{"compound": "tetragonal AlInAs2(100) [zincblende (110)]/tetragonal Ba2ZnN2(110), coincidence cell 2", "method": "r²SCAN+rVV10", "W_sep [J m-2]": 1.18, "shortest distance across the interface [angstrom]": 1.88, "interfacial dipole [eV]": 2.69}
{"compound": "P4/nmm ThOS(001) on P63/mmc WSe2(0001)", "method": "r²SCAN+rVV10", "W_sep [J m-2]": 0.310, "shortest distance across the interface [angstrom]": 3.62, "interfacial dipole [eV]": 0.0408}